r2SCAN+rVV10 run on Mo/Cu(100) (single adatom, 1.5% biaxial compression) (remark: not checked against measurements) finished: hopping diffusion barrier in the easiest direction = 0.398 eV
r2SCAN+rVV10 run on isolated Co adatom on Ru(0001) with 25% In in the top layer (remark: not checked against measurements; the slab's magnetism may be an artefact; the added element's arrangement is assumed) finished: hopping diffusion barrier in the easiest direction = 0.716 eV, barrier for exchange with a surface atom = 1.668 eV